diamond cubic silicon, N interstitial complexed with an O interstitial (N_i–O_i), charge +1, Cs symmetry, local vibrational mode: the 2nd highest of 6 / HSE06 at r2SCAN's lattice / harmonic wavenumber (64-site cell, one k-point): 831 cm-1